Simulation summary

Ga3AlAs4 (P3m1), neutral Ga vacancy (site 1 of 3), 32-atom cell
functional: DFT (r2SCAN)
net spin moment of the cell: 0.906 μB
largest spin moment on one atom: 0.156 μB

6H-SiC (#186), Bi-on-Si substitution (site 3 of 3), sublattice concentration 1/24
functional: r²SCAN+D3(BJ)-ATM
calculated widest gap near the Fermi level: 2.239 eV
calculated gap between filled and empty levels: 0.000 eV
experimental value: undoped SiC (6H, P63mc): band gap 2.9 eV

Ge1 O4 Si1 (#186)
functional: SCAN
remark: doubtful: it includes the strain energy of another functional's geometry
formation energy: -2.32 eV per atom

Al1 As2 In1(10-10) surface (#164), slab thickness = 13.3 Å
functional: SevenNet-l3i5 (machine-learned potential)
surface energy: 0.42 J/m²

ZrTaC2 (P4/mmm), (110) surface, 4.6 Å film
functional: PET-OMAD-S (machine-learned potential)
surface energy: 1.76 J/m²

O4 Si1 Sn1 (#20), Bi-on-Sn substitution, sublattice concentration 1/4
functional: AM05
net spin moment of the cell: 1 μB
largest spin moment on one atom: 0.285 μB

Fe1 Mn1 Se2 (#115)
functional: rev-vdW-DF2
volume: 18.1 Å³ per atom

Hf5 N6 Nb1(100) surface (#12), slab thickness = 14.2 Å
functional: DFT-LDA
work function: 3.89 eV

TaW (Cmmm), (100) surface, 6.5 Å film
functional: DFT (PBEsol)
work function: 3.37 eV

Hf1 O8 Zr3 (#121), neutral O vacancy (next to 1 Hf and 1 Zr), relative to the pure elements, supercell of 24 atoms
functional: DFT (PBE)
remark: doubtful: the reference from which the result counts may be unsound
formation energy: 5.87 eV

SnSiS3 (R3c)
functional: DFT (PBEsol)
remark: doubtful
mean electron effective mass: 0.76 electron masses

Al1 In1 N2(11-20) surface (#156), slab thickness = 6.6 Å
functional: DFT (PBE)
electron affinity: 4.05 eV

Pb2 S1 Te1 (#166), Cl-on-S substitution, sublattice concentration 1/7
functional: DFT (PBEsol)
substitution energy: -0.63 eV

Ag2 Cd1 Li1(110) surface (#225), slab thickness = 4.6 Å
functional: DFT (PBEsol)
work function: 3.76 eV

Au4 Ti1(001) surface (#87), slab thickness = 7.9 Å
functional: EAM (force field)
surface energy: 1.06 J/m²

S1 Se1 Si1, I-on-Se substitution in a sheet, sublattice concentration 1/12
functional: DFT (PBE)
remark: doubtful
work function: 5.27 eV